Simulation summary

ScC in Immm, #71 | r²SCAN | atomic volume: 13.0 Å³/atom
ordered K<sub>0.5</sub>Na<sub>0.5</sub>ZnP in Pmma, #51 | r2SCAN+rVV10 | atomic volume: 21.9 Å³/atom
LuZrTcZn in P4mm, #99 | r2SCAN+rVV10 | atomic volume: 18.8 Å³/atom
ordered Hg<sub>0.25</sub>Cd<sub>0.75</sub>Te in I-42m, #121 | r²SCAN | atomic volume: 33.0 Å³/atom
IBr3Cl2 in C2/c, no spin | rev-vdW-DF2 | atomic volume: 36.9 Å³/atom
Na<sub>3</sub>SbTe<sub>4</sub> in I-43m, #217 | r2SCAN+rVV10 | atomic volume: 31.8 Å³/atom
NaCuS in Cmcm | r2SCAN+rVV10 | atomic volume: 18.9 Å³/atom
KNaLuF<sub>5</sub> in Ama2, #40 | r2SCAN+rVV10 | atomic volume: 14.9 Å³/atom
YCuH<sub>2</sub> in P-6m2, #187 | r²SCAN | atomic volume: 12.7 Å³/atom
ThMgAsN in P4/nmm | r²SCAN | atomic volume: 20.2 Å³/atom
WO<sub>2</sub>Br<sub>2</sub> in Cc, #9 | HSE06+D3 | atomic volume: 21.8 Å³/atom
CoGa<sub>10</sub> in P4/mmm, #123 | r²SCAN | atomic volume: 16.8 Å³/atom
cubic BaPtAs | r²SCAN | atomic volume: 25.8 Å³/atom
AgNO<sub>3</sub>·H<sub>2</sub>O in C2, #5 | r²SCAN | atomic volume: 12.1 Å³/atom
La2CoSn4 in Amm2 | r2SCAN+rVV10 | atomic volume: 26.1 Å³/atom
CuHgS<sub>2</sub> in I-42d, #122 | r²SCAN | atomic volume: 21.2 Å³/atom
ScGeTe<sub>3</sub> in R-3, #148 | r2SCAN+D4 | atomic volume: 31.4 Å³/atom
ZrNSe in P-3m1, #164 | r²SCAN | atomic volume: 17.2 Å³/atom
SrIrSi3 in I4mm | r²SCAN | atomic volume: 18.2 Å³/atom
ScTiPt<sub>2</sub> in Fm-3m, #225 | r²SCAN | atomic volume: 16.7 Å³/atom
half-Heusler TiIrSb | r²SCAN | atomic volume: 19.3 Å³/atom
YAlSi<sub>3</sub> in Imma, #74 | GGA-PBEsol | atomic volume: 17.0 Å³/atom
PbCdGeS<sub>4</sub> in I-4, #82 | r2SCAN+rVV10 | atomic volume: 23.7 Å³/atom
Rb2Cu2TiSe4 in P42/nnm | r2SCAN+rVV10 | atomic volume: 25.1 Å³/atom